## 4H-SiC(0001), with one H on each top Si atom, bis(ethylcyclopentadienyl)ruthenium adsorbed, 0.98 nm² cell
rev-vdW-DF2//r²SCAN+rVV10 results
remark: not checked against measurements; crowded by its periodic images; on the hexagonally stacked one of this polytype's two terraces
E_ads of the molecule (negative = bound): -0.63 eV

## amorphous Si3N4 with 4.3 NH2 and 4.3 NH per nm², carrying the product of N-H* + Ru(C6H6)(chd) → N-Ru(C6H6)(chd·H)*, H2 adsorbed, 1.16 nm² surface unit cell
HSE06-D3(BJ)//r²SCAN+rVV10 results
remark: not checked against measurements; one patch of a glass that a learned potential made; the precursor's own reaction is doubtful; the slab has a lower form
E_ads of the molecule (negative = bound): -0.16 eV

## clean Cu(111), RuO4 adsorbed on a full inhibitor layer of (dimethylamino)dimethyl(octyl)silane (bound by SiMe2(nOct)(NMe2) → SiC12H28N* + ½ H2; 1.3 per nm²), less one molecule per cell,, 1.48 nm² surface unit cell
rev-vdW-DF2//r²SCAN+rVV10 results
remark: not checked against measurements
E_ads of the molecule (negative = bound): -2.89 eV

## Cu2O(100) surface bearing 5.6 bridging OH groups per nm², representing the native oxide of copper, pentakis(dimethylamido)tantalum adsorbed, 1.43 nm² surface unit cell
optB88-vdW//r²SCAN+rVV10 results
remark: not checked against measurements
E_ads of the molecule (negative = bound): -1.22 eV

## amorphous MoO3, OH coverage 4.1 nm⁻² (native MoOx model), tetrakis(tert-butoxo)hafnium adsorbed, 1.46 nm² surface unit cell
HSE06-D3(BJ)//r²SCAN+rVV10 results
remark: not checked against measurements; one patch of a glass that a learned potential made
E_ads of the molecule (negative = bound): -1.04 eV

## clean Ru(0001), acetone adsorbed, 1.01 nm² surface unit cell
RPBE//r²SCAN+rVV10 results
remark: not checked against measurements
E_ads of the molecule (negative = bound): 0.26 eV

## non-crystalline HfO2 with 6.7 surface OH groups per square nanometer, HfI4 adsorbed on a full inhibitor layer of (dimethylamino)trimethylsilane (bound by SiMe3(NMe2) + H* → SiC3H9* + C2H7N; 2.5 per nm²), 1.19 nm² surface unit cell
ωB97M-V//r²SCAN+rVV10 results
remark: not checked against measurements; one patch of a glass that a learned potential made
E_ads of the molecule (negative = bound): -1.46 eV

## bare TiN(100), MoOF4 adsorbed on a full inhibitor layer of acetic acid (bound by AcOH → C2H3O2* + ½ H2; 5.6 per nm²), less one molecule per cell,, 1.78 nm² cell
rev-vdW-DF2//r²SCAN+rVV10 results
remark: not checked against measurements
E_ads of the molecule (negative = bound): -2.78 eV

## non-crystalline SiO2 with 4.1 surface OH groups per square nanometer, tricarbonyl(trimethylenemethane)ruthenium adsorbed on a full inhibitor layer of acetic acid (bound by AcOH + OH* → C2H3O2* + H2O; 3.4 per nm²), less one molecule per cell,, 1.45 nm² surface unit cell
ωB97M-V//r²SCAN+rVV10 results
remark: not checked against measurements; one patch of a glass that a learned potential made; the slab has a lower form
E_ads of the molecule (negative = bound): -0.69 eV

## bare W(110), tetrakis(dimethylamido)hafnium adsorbed on a full inhibitor layer of methanethiol (bound by MeSH → CH3S* + ½ H2; 8.1 per nm²), 1.48 nm² cell
r²SCAN+rVV10 results
remark: not checked against measurements
E_ads of the molecule (negative = bound): -0.80 eV

## clean Pt(111), HfCl4 adsorbed, 1.07 nm² surface unit cell
RPBE//r²SCAN+rVV10 results
remark: not checked against measurements; its electronic state is in doubt
E_ads of the molecule (negative = bound): 0.28 eV

## non-crystalline TiO2 with 4.1 surface OH groups per square nanometer, tetrakis(dimethylamido)hafnium adsorbed on a full inhibitor layer of butanethiol (bound by BuSH + OH* → C4H9S* + H2O; 2.7 per nm²), less one molecule per cell,, 1.46 nm² surface unit cell
r²SCAN+rVV10 results
remark: not checked against measurements; one patch of a glass that a learned potential made
E_ads of the molecule (negative = bound): -1.93 eV

## clean Mo(110), Mo(CO)6 adsorbed on a full inhibitor layer of aniline (bound by aniline → C6H6N* + ½ H2; 2.6 per nm²), less one molecule per cell,, 1.54 nm² surface unit cell
rev-vdW-DF2//r²SCAN+rVV10 results
remark: not checked against measurements
E_ads of the molecule (negative = bound): -0.48 eV

## hydroxylated monoclinic ZrO2(-111), with 4.5 bridging OH per nm², tricarbonyl(trimethylenemethane)ruthenium adsorbed on a full inhibitor layer of aniline (bound by aniline + OH* → C6H6N* + H2O; 2.3 per nm²), less one molecule per cell,, 1.33 nm² cell
ωB97M-V//r²SCAN+rVV10 results
remark: not checked against measurements
E_ads of the molecule (negative = bound): -1.07 eV

## non-crystalline Al2O3 with 7.2 surface OH groups per square nanometer, MoCl5 adsorbed on a full inhibitor layer of pivalic acid (bound by tBuCOOH + OH* → C5H9O2* + H2O; 3.6 per nm²), less one molecule per cell,, 1.11 nm² surface unit cell
HSE06-D3(BJ)//r²SCAN+rVV10 results
remark: not checked against measurements; one patch of a glass that a learned potential made; the slab has a lower form
E_ads of the molecule (negative = bound): -0.95 eV

## Ge(100)-(2×1), with one H on each dimer atom, GeH4 adsorbed, 1.28 nm² cell
HSE06-D3(BJ)//r²SCAN+rVV10 results
remark: not checked against measurements
E_ads of the molecule (negative = bound): -0.32 eV

## W native oxide, modeled as a-WO3 with 4.1 OH/nm², ethanol adsorbed, 1.46 nm² surface unit cell
r²SCAN+rVV10 results
remark: not checked against measurements; one patch of a glass that a learned potential made
E_ads of the molecule (negative = bound): -1.01 eV

## Si(100)-(2×1), with one H on each dimer atom, acetylacetone (enol) adsorbed, 1.18 nm² cell
rev-vdW-DF2//r²SCAN+rVV10 results
remark: not checked against measurements
E_ads of the molecule (negative = bound): -0.35 eV